When ScNbSi2O8 [I-4m2] is calculated with r2SCAN (remark: signs depend on the cell's orientation), the piezoelectric strain coefficient (d15) is 5.7 pC/N and the piezoelectric strain coefficient (d31) is 0.9 pC/N.
We ran r2SCAN on Ga2GeLi2S6 [Fdd2] (evaluated at temperature T = 300 K) and found that its frequency below which heat is carried in 100 nm grains (50%) is 45 cm-1 and its frequency below which heat is carried in 100 nm grains (90%) is 110 cm-1.
When LiGeBO4 [I-4] (at 600 K) is calculated with r2SCAN, the lattice thermal conductivity is 9.2 W/(m K), the isotopically pure lattice thermal conductivity is 9.4 W/(m K), the lattice thermal conductivity in 100 nm grains is 6.4 W/(m K), the lattice thermal diffusivity is 2.6 mm²/s, the isochoric heat capacity is 3.55 MJ/(m³ K) and the heat capacity weighted anharmonic linewidth percent of frequency is 2.1.
When Ba2BrInO3 [P4/nmm] is calculated with r2SCAN, the static permittivity is 20.
We ran r2SCAN+rVV10 and r2SCAN on Au3InTiTe4 [P-43m] and found that its strongest Raman line is 165 cm-1, its strongest Raman line percent of area is 53, its strongest Raman line efficiency is 48000 ×10⁻⁹ per cm per sr, its total Raman efficiency is 90000 ×10⁻⁹ per cm per sr and its mean electronic permittivity is 12.73.
We ran PBEsol+U on Cs3MnO3 [P-1] (remark: without LO-TO splitting) and found that its top optical phonon is 585 cm⁻¹.
When Rb2Zr3OF12 [R-3m] (at 300 K) is calculated with r2SCAN, the lattice thermal conductivity (a) is 1.6 W/(m K), the lattice thermal conductivity (b) is 1.6 W/(m K) and the lattice thermal conductivity (c) is 0.73 W/(m K).
When Br2CdO2PbSr [Cm] (evaluated at temperature T = 300 K) is calculated with r2SCAN, the frequency below which heat is carried (50%) is 39 cm-1 and the frequency below which heat is carried (90%) is 288 cm-1.